| compound | space group | method | electronic density of states at the Fermi level N(E_F) [per eV per atom] |
|---|---|---|---|
| SrMg2Cu2 | I4/mmm | r2SCAN meta-GGA | 0.52 |